Calculated properties

- chromium boride (Cr2B3) in #63: r2SCAN meta-GGA ΔEf -0.37 eV atom⁻¹
- petedunnite (CaZnSi2O6) in C2/c: PBE0 ΔEf -2.75 eV atom⁻¹